Crystal & Space group & Case & experiment & Functional & Remark & Result \\
\hline
cubic SiC2N4 & Pn-3m & biaxially strained by +1.2% in the (111) plane & - & GW (G₀W₀@HSE06) & doubtful: the step to a band edge, which was taken from another method's bands, may not hold here & calculated min. direct gap 6.810 eV \\
ScSbSe3 & P21/m & +1.6% biaxial strain in the (001) plane, other dimensions held & - & HSE06+D3 & - & calculated min. direct gap 1.568 eV; harmonic mean of the directional hole effective masses 0.667 mₑ; strain energy Es 4.024 meV atom⁻¹; mean in-plane stress (negative in compression) 1.534 GPa \\
RbKLiSb & P-6m2 & - & - & DFT-PBEsol & - & calculated min. direct gap 0.547 eV \\
tetragonal CaAl2Te4 & I422 & - & - & DFT-HSE06 & - & calculated min. direct gap 2.190 eV; arithmetic mean of the Voigt and Reuss shear moduli 13.88 GPa; Young's modulus E in the Hill approximation 35.75 GPa; C11 33.94 GPa; C12 26.41 GPa; C13 14.71 GPa \\
orthorhombic Al2Se3 & Pna2_1 & external pressure of 3 GPa & Al2Se3 (defect wurtzite, P63mc) at ambient pressure: band gap 3.1 eV (300 K) & DFT-HSE06 & - & calculated min. direct gap 1.841 eV \\
scheelite-type LuAsO4 & - & - & - & DFT-HSE06 & - & calculated min. direct gap 5.798 eV \\
CCl2F3I & Cmce & +2.4% uniaxial strain along [001] & - & HSE06+D3(BJ) & - & calculated min. direct gap 3.277 eV; harmonic mean of the directional hole effective masses 1.348 mₑ \\
rhombohedral Na2AgTlF6 & R3 & - & - & DFT-HSE06 & - & calculated min. direct gap 2.980 eV \\
orthorhombic SiSe2 & Ibam & uniaxial [100] strain of +1.5%, laterally clamped & - & rev-vdW-DF2 & doubtful: it relaxed to a cell whose proportions differ from the given one's by over 8% & calculated min. direct gap 1.656 eV \\
4H-SnS2 & P6_3mc & external pressure of 8 GPa & SnS2 (CdI2 type, P-3m1) at ambient pressure: smallest direct gap 2.88 eV (single crystal, forbidden direct transitions, optical absorption) & DD-RSH-CAM & - & calculated min. direct gap 2.216 eV; median optical transition energy 6.346 eV \\
orthorhombic Mg8SeTe7 & Pmm2 & - & - & HISS & - & calculated min. direct gap 3.423 eV; harmonic mean of the directional hole effective masses 0.458 mₑ \\
La3CuZrS7 & P63 & +2.4% biaxial strain in the (10-10) plane, other dimensions held & - & HISS & - & calculated min. direct gap 3.335 eV; harmonic mean of the directional hole effective masses 1.303 mₑ \\
ZnAlAsSe & R3m & - & - & HISS & - & calculated min. direct gap 2.853 eV \\
rhombohedral CaZrO3 & R-3c & fixed SrZrO3 cell & - & DFT-HSE06 & - & calculated min. direct gap 5.289 eV \\
orthorhombic MoF6 & - & uniaxial strain ∥ [001]: +1.5% & - & evGW0@r²SCAN & - & calculated min. direct gap 8.214 eV \\
rhombohedral MgSc2GeO6 & R3 & - & - & DFT-HSE06 & - & calculated min. direct gap 6.296 eV \\